First-principles data

| crystal | symmetry | case | theory | remark | surface energy per unit area [J m⁻²] | measured |
|---|---|---|---|---|---|---|
| Ca2MgS3 | Immm | (001) surface, 11.6 Å film | HSE06 hybrid DFT | - | 0.92 | - |
| NbTiSb (001) surface | P4/nmm, no. 129 | film thickness 17.6 Å | r2SCAN+SOC | - | 2.81 | - |
| dimanganese boride (Mn$_2$B) | I4/mcm, no. 140 | (101) surface plane, film thickness 7.9 Å | MACE-MPA-0 (machine-learned potential) | - | 2.91 | - |
| Zn$_8$Ag$_2$Ir (001) surface | Immm, no. 71 | film thickness 11.4 Å | HSE06 hybrid DFT | doubtful: it includes the strain energy of another functional's geometry | 0.92 | - |
| InPtMg (110) surface | F$\bar{4}$3m, no. 216 | film thickness 11.1 Å | DFT (PBEsol) | - | 1.02 | - |
| PbKF$_2$Br (100) surface | Cmcm, no. 63 | film thickness 11.9 Å | r2SCAN+SOC | doubtful: it includes the strain energy of another functional's geometry | 0.33 | - |
| Ba2TiSe4 | I4/mmm | (100) surface, 7.4 Å film | HSE06 hybrid DFT | doubtful: it includes the strain energy of another functional's geometry | 0.45 | - |
| MgCa$_5$S$_6$ (010) surface | C2/m, no. 12 | film thickness 17.7 Å | DFT (PBEsol) | - | 0.98 | - |
| Se | Cmcm | (010) surface, 7.8 Å film | HSE06 hybrid DFT | doubtful: it includes the strain energy of another functional's geometry | 0.18 | Se (P3121): mean surface energy 0.291 J/m² (sessile drop) |
| Ti5Ru3 | P4/mmm | (110) surface, 6.5 Å film | HSE06 hybrid DFT | doubtful: it includes the strain energy of another functional's geometry | 2.53 | - |
| Sn$_2$Co$_4$YGe$_4$ (100) surface | I$\bar{4}$2m, no. 121 | film thickness 9.8 Å | DFT (PBEsol) | - | 1.61 | - |
| ZrIrCu | Cmcm | (100) surface, 8.4 Å film | DFT (PBEsol) | - | 2.22 | - |
| strontium boride (SrB$_6$) | Pm$\bar{3}$m, no. 221 | (110) surface plane, film thickness 11.8 Å | TPSS | doubtful: it includes the strain energy of another functional's geometry | 2.88 | - |
| PtTi$_2$ (100) surface | I4/mmm, no. 139 | film thickness 6.3 Å | DFT (PBEsol) | - | 2.38 | - |
| SrAgCu2 | R3m | (11-20) surface, 6.4 Å film | DFT (PBEsol) | - | 0.96 | - |
| Pd$_8$Mg (100) surface | I4/mmm, no. 139 | film thickness 12.4 Å | r2SCAN+SOC | doubtful: it includes the strain energy of another functional's geometry | 1.83 | - |
| ZnNiIrBa (11$\bar{2}$0) surface | R3m, no. 160 | film thickness 8.5 Å | BEEF-vdW | doubtful: it includes the strain energy of another functional's geometry | 1.03 | - |
| Cd4HgSTe4 | R3m | (11-20) surface, 6.8 Å film | r2SCAN meta-GGA | - | 0.26 | - |
| ordered AgCl$_{0.5}$Br$_{0.5}$ (110) surface | I$\bar{4}$2d, no. 122 | film thickness 4.2 Å | MS2 | doubtful: it includes the strain energy of another functional's geometry | 0.09 | - |
| NbAlCa$_2$O$_6$ (010) surface | P2$_1$/c, no. 14 | film thickness 10.8 Å | r2SCAN meta-GGA | - | 1.54 | - |
| ZnSr$_2$PAs (110) surface | Cmc2$_1$, no. 36 | film thickness 12.2 Å | HISS | doubtful: it includes the strain energy of another functional's geometry | 0.94 | - |
| CdAg$_2$SiTe$_4$ (100) surface | I$\bar{4}$2m, no. 121 | film thickness 15.7 Å | MACE-MPA-0+D3(BJ) (machine-learned potential) | - | 0.61 | - |
| SnPb$_2$Se$_3$ (010) surface | Cmmm, no. 65 | film thickness 9.1 Å | r2SCAN meta-GGA | - | 0.28 | - |
| InMnVF6 | P312 | (11-20) surface, 8.2 Å film | r2SCAN+rVV10 | doubtful: it includes the strain energy of another functional's geometry | 0.45 | - |
| Pt3Si | Pnma | (100) surface, 5.5 Å film | PET-OMat-S (machine-learned potential) | - | 1.51 | - |
| In$_3$P$_2$As (10$\bar{1}$0) surface | P6$_3$mc, no. 186 | film thickness 3.6 Å | PET-OMat-S (machine-learned potential) | - | 0.39 | - |
| Ca$_2$PF (010) surface | Pmmn, no. 59 | film thickness 10.6 Å | DFT (PBEsol) | - | 0.85 | - |
| Sn$_2$SrTe$_3$ (11$\bar{2}$0) surface | P$\bar{3}$m1, no. 164 | film thickness 11.3 Å | HSE06 hybrid DFT | - | 0.40 | - |
| RhYPO (100) surface | P4/nmm, no. 129 | film thickness 3.9 Å | DFT-LDA | doubtful: it includes the strain energy of another functional's geometry | 1.50 | - |
| SnMgP (10$\bar{1}$1) surface | R$\bar{3}$m, no. 166 | film thickness 7.6 Å | r2SCAN meta-GGA | - | 0.67 | - |
| Cu3Au-type InPt$_3$ (311) surface | - | film thickness 3.6 Å | HSE06 hybrid DFT | doubtful: it includes the strain energy of another functional's geometry | 1.61 | - |
| CoMoGe$_4$ (010) surface | Pmc2$_1$, no. 26 | film thickness 16.1 Å | PET-OMat-S (machine-learned potential) | doubtful: the cells may differ in a second way, such as a distortion that only some of them made, so their differences needn't come from the stated change | 1.61 | - |